1. a-InGaZnO4 obtained at a quenching rate of 270 K ps⁻¹, O atom (neighbours Ga at 1.80 Å (which has 4 O), Zn at 1.94 Å (4 O), Zn at 1.96 Å (4 O); 2.43 Å from the defect) at interstitial H (charge 0; as H on metal; nearest metals Zn at 1.8 Å, Ga at 2.3 Å, Zn at 2.4 Å, Ga at 2.5 Å and Ga at 3.3 Å): LAK on r²SCAN geometries (remark: a learned potential made the glass; the structure isn't a minimum in HSE06; this form is never the stable one in HSE06) l = 0 component of the spin population in the atom's PAW augmentation sphere 0.004 electrons, l = 1 projected spin population in the atom's PAW augmentation sphere 0.079 electrons